First-principles data

## hexagonal Ta5N6 (space group P63/mcm), one O atom captured by the N monovacancy, O next to 5 Ta and 1 N
r2SCAN+rVV10 on rescaled r2SCAN geometries results
remark: not checked against measurements; the real crystal is probably full of vacancies, unlike this ideal one
binding energy of interstitial oxygen to the vacancy excluding ZPE (positive for attraction): 4.52 eV
zero-point-corrected vacancy binding energy E_bind of interstitial O (ZPE from r2SCAN, positive when binding is favorable): 4.56 eV

## tetragonal Nb4N3 (space group I4/mmm), one O atom captured by the Nb monovacancy, the lowest of the inequivalent Nb sites, O next to 5 Nb, host N displaced off the lattice sites
RPBE on rescaled r2SCAN geometries results
remark: not checked against measurements; the lowest interstitial has a host atom off its site, which may take a high barrier to reach; in the undisturbed crystal it would dissolve less, bind to vacancies more strongly and perhaps move faster
binding energy of interstitial oxygen to the vacancy excluding ZPE (positive for attraction): 1.35 eV
zero-point-corrected vacancy binding energy E_bind of interstitial O (ZPE from r2SCAN, positive when binding is favorable): 1.34 eV